First-principles data

At the r²SCAN level, Nb3W4Mo4 in C2/m shows a N_4d(E_F) of Nb in states/(eV·Nb atom) of 0.40, a N_5d(E_F) of W in states/(eV·W atom) of 0.33 and a N_4d(E_F) of Mo in states/(eV·Mo atom) of 0.36.
At the r²SCAN level, Mg5In2Ga in #139 shows a N_5s(E_F) of In in states/(eV·In atom) of 0.089, a N_5p(E_F) of In in states/(eV·In atom) of 0.36, a N_4s(E_F) of Ga in states/(eV·Ga atom) of 0.056 and a N_4p(E_F) of Ga in states/(eV·Ga atom) of 0.47.
According to r2SCAN+rVV10, TiTe2 in #166 has a N_3d(E_F) of Ti in states/(eV·Ti atom) of 0.95, a N_5s(E_F) of Te in states/(eV·Te atom) of 0.007 and a N_5p(E_F) of Te in states/(eV·Te atom) of 0.11.
According to r²SCAN, Ca4ZnGa in #123 has a N_3d(E_F) of Ca in states/(eV·Ca atom) of 0.60, a N_3d(E_F) of Zn in states/(eV·Zn atom) of 0.008, a N_4s(E_F) of Ga in states/(eV·Ga atom) of 0.038 and a N_4p(E_F) of Ga in states/(eV·Ga atom) of 0.54.
At the r²SCAN level, Zr3Co3Si in #12 shows a N_4d(E_F) of Zr in states/(eV·Zr atom) of 0.65, a N_3d(E_F) of Co in states/(eV·Co atom) of 0.48 and a N_3p(E_F) of Si in states/(eV·Si atom) of 0.21.
At the r²SCAN level, PtAu4 in #87 shows a N_5d(E_F) of Pt in states/(eV·Pt atom) of 0.41 and a N_5d(E_F) of Au in states/(eV·Au atom) of 0.098.
According to r²SCAN, Ti4ZnC2As in P-6m2 has a N_3d(E_F) of Ti in states/(eV·Ti atom) of 1.01, a N_3d(E_F) of Zn in states/(eV·Zn atom) of 0.020, a N_2p(E_F) of C in states/(eV·C atom) of 0.12, a N_4s(E_F) of As in states/(eV·As atom) of 0.016 and a N_4p(E_F) of As in states/(eV·As atom) of 0.86.
At the r²SCAN level, Na2MgIrO4 in P2/m shows a N_5d(E_F) of Ir in states/(eV·Ir atom) of 1.32 and a N_2p(E_F) of O in states/(eV·O atom) of 0.23.
At the r2SCAN+rVV10 level, Mn2NbSe6 in #12 shows a N_3d(E_F) of Mn in states/(eV·Mn atom) of 0.30, a N_4d(E_F) of Nb in states/(eV·Nb atom) of 0.74 and a N_4p(E_F) of Se in states/(eV·Se atom) of 0.26.
At the r2SCAN+rVV10 level, Sr3CaNi2 in #12 shows a N_4d(E_F) of Sr in states/(eV·Sr atom) of 0.46, a N_3d(E_F) of Ca in states/(eV·Ca atom) of 0.28 and a N_3d(E_F) of Ni in states/(eV·Ni atom) of 0.38.
According to r2SCAN+U, MoO2F in #8 has a N_4d(E_F) of Mo in states/(eV·Mo atom) of 0.32, a N_2p(E_F) of O in states/(eV·O atom) of 0.074 and a N_2p(E_F) of F in states/(eV·F atom) of 0.011.
According to r2SCAN+rVV10, Ac4RhPtBr2 in #10 has a N_6d(E_F) of Ac in states/(eV·Ac atom) of 0.68, a N_5f(E_F) of Ac in states/(eV·Ac atom) of 0.11, a N_4d(E_F) of Rh in states/(eV·Rh atom) of 0.063, a N_5d(E_F) of Pt in states/(eV·Pt atom) of 0.040 and a N_4p(E_F) of Br in states/(eV·Br atom) of 0.036.
According to r²SCAN, MnFe6B2 in #71 has a N_3d(E_F) of Mn in states/(eV·Mn atom) of 0.47, a N_3d(E_F) of Fe in states/(eV·Fe atom) of 0.56 and a N_2p(E_F) of B in states/(eV·B atom) of 0.15.
According to r²SCAN, La3Pt4Sn4 in #71 has a N_5d(E_F) of La in states/(eV·La atom) of 0.74, a N_4f(E_F) of La in states/(eV·La atom) of 0.086, a N_5d(E_F) of Pt in states/(eV·Pt atom) of 0.30, a N_5s(E_F) of Sn in states/(eV·Sn atom) of 0.029 and a N_5p(E_F) of Sn in states/(eV·Sn atom) of 0.45.
According to r²SCAN, CaLa4Mg5 in P4/mmm has a N_3d(E_F) of Ca in states/(eV·Ca atom) of 0.62, a N_5d(E_F) of La in states/(eV·La atom) of 1.25 and a N_4f(E_F) of La in states/(eV·La atom) of 0.11.
At the r²SCAN level, LuB12 in #225 shows a N_5d(E_F) of Lu in states/(eV·Lu atom) of 0.20, a N_4f(E_F) of Lu in states/(eV·Lu atom) of 0.006 and a N_2p(E_F) of B in states/(eV·B atom) of 0.058.
At the r²SCAN level, ErNiAl in #189 shows a N_5d(E_F) of Er in states/(eV·Er atom) of 0.81, a N_3d(E_F) of Ni in states/(eV·Ni atom) of 0.49 and a N_3p(E_F) of Al in states/(eV·Al atom) of 0.63.
According to r²SCAN, Mg4RhPdGe2 in #187 has a N_4d(E_F) of Rh in states/(eV·Rh atom) of 0.25, a N_4d(E_F) of Pd in states/(eV·Pd atom) of 0.10, a N_4s(E_F) of Ge in states/(eV·Ge atom) of 0.035 and a N_4p(E_F) of Ge in states/(eV·Ge atom) of 0.28.
According to r²SCAN, Mg2Pd5Pt5 in #12 has a N_4d(E_F) of Pd in states/(eV·Pd atom) of 0.94 and a N_5d(E_F) of Pt in states/(eV·Pt atom) of 1.15.
According to r²SCAN, Pd3Pt4Al2 in C2/m has a N_4d(E_F) of Pd in states/(eV·Pd atom) of 0.60, a N_5d(E_F) of Pt in states/(eV·Pt atom) of 0.52 and a N_3p(E_F) of Al in states/(eV·Al atom) of 0.21.
According to r²SCAN, Y4FeZn in C2/c has a N_4d(E_F) of Y in states/(eV·Y atom) of 0.66, a N_3d(E_F) of Fe in states/(eV·Fe atom) of 0.63 and a N_3d(E_F) of Zn in states/(eV·Zn atom) of 0.008.
At the r²SCAN level, La2RhCu3As4 in #115 shows a N_5d(E_F) of La in states/(eV·La atom) of 0.49, a N_4f(E_F) of La in states/(eV·La atom) of 0.14, a N_4d(E_F) of Rh in states/(eV·Rh atom) of 1.05, a N_3d(E_F) of Cu in states/(eV·Cu atom) of 0.16, a N_4s(E_F) of As in states/(eV·As atom) of 0.036 and a N_4p(E_F) of As in states/(eV·As atom) of 0.43.
At the r²SCAN level, LiLaGe in #189 shows a N_5d(E_F) of La in states/(eV·La atom) of 0.023, a N_4f(E_F) of La in states/(eV·La atom) of 0.004, a N_4s(E_F) of Ge in states/(eV·Ge atom) of 0.00 and a N_4p(E_F) of Ge in states/(eV·Ge atom) of 0.021.
According to r²SCAN, MgCu5Au7 in #44 has a N_3d(E_F) of Cu in states/(eV·Cu atom) of 0.10 and a N_5d(E_F) of Au in states/(eV·Au atom) of 0.075.